* EuO (Fm-3m): HSE06 largest atomic moment 6.78 μB, magnetisation 2.43 T, lead of parallel spins over the best other order 22 meV per magnetic atom; vs measured: ordered moment = 6.9 μB (rock salt, for Eu), saturation magnetisation = 2.4 T (extrapolated to 0 K)